First-principles data

According to optB88-vdW, La2Ru2GeSi in P4mm, No. 99 has a volume of 22 Å³ per atom.